DFT results

crystal, case, method, remark, lowest-energy charge state over the entire GaN bandgap [e]
an O vacancy near the interface of Al2SiO5 on GaN(0001), "3.3 Å into the amorphous Al2SiO5 from interface 1, the Ga face, (0001), of GaN against Al2SiO5, at a site bonded to 2 Al + 1 Si", r²SCAN, one site in one model; shallow levels aren't counted; includes a wider rearrangement of the stack; a lower structure may be missing, 2